Calculated properties

Crystal, Case, Method, Remark, Bond dissociation energy at 0 K [eV]
the gas-phase dissociation PdOCl → PdO + Cl, -, PBE0-D3(BJ)//ωB97X-D3(BJ), not checked against measurements, 3.12
splitting of a free [LiCl]2 molecule into two separate LiCl monomers, -, B2GP-PLYP-D3(BJ)//ωB97X-D3(BJ), not checked against measurements, 2.22
gas-phase dissociation ZnEt(OEt) → Zn(OEt) + C2H5, -, CCSD(T)//ωB97X-D3(BJ), not checked against measurements, 3.08
gas-phase dissociation Si(nPr)F3 → Si(nPr)F2 + F, -, r2SCAN-D4//ωB97X-D3(BJ), not checked against measurements, 6.89
gas-phase dissociation AlMeBr → AlBr + CH3, -, PBE0-D3(BJ)//ωB97X-D3(BJ), not checked against measurements, 1.58
gas-phase dissociation MoCl4(OEt) → MoCl3(OEt) + Cl, -, ωB97M-V//ωB97X-D3(BJ), not checked against measurements, 2.27
the gas-phase dissociation Mo(iPrCp)H → MoH + iPrCp, -, ωB97M-V//ωB97X-D3(BJ), not checked against measurements; a ground state's spin is unsure, 3.12
loss of one Ag atom from Ag(CO) to give CO in the gas phase, -, CCSD(T)//ωB97X-D3(BJ), not checked against measurements, 0.02
the gas-phase dissociation SiF4(py) → SiF3(py) + F, py: pyridine, B2GP-PLYP-D3(BJ)//ωB97X-D3(BJ), not checked against measurements, 5.77
gas-phase dissociation Ru(allyl)I → RuI + allyl, -, ωB97M-V//ωB97X-D3(BJ), not checked against measurements, 2.94
gas-phase dissociation Hdmamp → dmamp + H, "parent molecule: 1-dimethylamino-2-methyl-2-propanol, dmamp: 1-dimethylamino-2-methyl-2-propoxyl radical", ωB97M-V//ωB97X-D3(BJ), not checked against measurements, 4.46
the gas-phase dissociation SnH2(NCMe) → SnH2 + MeCN, NCMe: acetonitrile, ωB97M-V//ωB97X-D3(BJ), not checked against measurements, 0.58
gas-phase dissociation InBr3(thf) → InBr3 + THF, thf: tetrahydrofuran, r2SCAN-D4//ωB97X-D3(BJ), not checked against measurements, 1.08
gas-phase dissociation tBuNHNH2 → CH3C(CH2)(CH3)NHNH2 + H, parent molecule: tert-butylhydrazine, PBE0-D3(BJ)//ωB97X-D3(BJ), not checked against measurements, 4.15
gas-phase dissociation GaMe(OiPr) → Ga(OiPr) + CH3, -, PBE0-D3(BJ)//ωB97X-D3(BJ), not checked against measurements, 0.93
removal of one hydrogen atom from an isolated RuH2(CO)3 molecule to leave RuH(CO)3, -, ωB97M-V//ωB97X-D3(BJ), not checked against measurements, 2.88
removal of one chlorine atom from an isolated SbCl2(SH) molecule to leave SbCl(SH), -, CCSD(T)//ωB97X-D3(BJ), not checked against measurements, 3.34
removal of one chlorine atom from an isolated Al(CF3)Cl molecule to leave Al(CF3), -, PBE0-D3(BJ)//ωB97X-D3(BJ), not checked against measurements, 3.54
Mo(CO)5(PF3)(g) dissociating to Mo(CO)5(g) and PF3(g), -, ωB97M-V//ωB97X-D3(BJ), not checked against measurements, 1.59
gas-phase dissociation Sr(C5Me5)2 → Sr(C5Me5) + C5Me5, -, B2GP-PLYP-D3(BJ)//ωB97X-D3(BJ), not checked against measurements, 3.55
gas-phase dissociation Ni(OH)(Me-amd) → Ni(OH) + Me-amd, "Me-amd: N,N'-dimethylacetamidinato", r2SCAN-D4//ωB97X-D3(BJ), not checked against measurements, 3.77
gas-phase dissociation SiMe(OEt)3 → SiMe(OEt)2 + OEt, -, B2GP-PLYP-D3(BJ)//ωB97X-D3(BJ), not checked against measurements; a structure keeps a stray imaginary mode, 5.22
the gas-phase dissociation SiH3Me → SiH3 + CH3, -, CCSD(T)//ωB97X-D3(BJ), not checked against measurements, 3.73
the gas-phase dissociation AsOBr3 → AsOBr2 + Br, -, ωB97M-V//ωB97X-D3(BJ), not checked against measurements, 2.09
the gas-phase dissociation ZnHCl → ZnH + Cl, -, PBE0-D3(BJ)//ωB97X-D3(BJ), not checked against measurements, 4.55
gas-phase dissociation Ir(allyl)(CO)3 → Ir(allyl)(CO)2 + CO, -, ωB97M-V//ωB97X-D3(BJ), not checked against measurements, 0.75
the gas-phase dissociation WF3(OH) → WF3 + OH, -, CCSD(T)//ωB97X-D3(BJ), not checked against measurements; a ground state's spin is unsure, 4.60
SiO(OH)(g) dissociating to SiO(g) and OH(g), -, B2GP-PLYP-D3(BJ)//ωB97X-D3(BJ), not checked against measurements, 2.60
gas-phase atomization of RuBr to Ru + Br, -, B2GP-PLYP-D3(BJ)//ωB97X-D3(BJ), not checked against measurements; an atom's spin-orbit lowering may be too small, 3.23
gas-phase dissociation Hf(NMe2)(OEt) → Hf(NMe2) + OEt, -, B2GP-PLYP-D3(BJ)//ωB97X-D3(BJ), not checked against measurements; a structure keeps a stray imaginary mode, 5.27
removal of one oxygen atom from an isolated CrOBr molecule to leave CrBr, -, PBE0-D3(BJ)//ωB97X-D3(BJ), not checked against measurements, 4.57
removal of one chlorine atom from an isolated CrOCl3 molecule to leave CrOCl2, -, ωB97M-V//ωB97X-D3(BJ), "not checked against measurements; unsure, as CCSD(T) disagrees", 1.99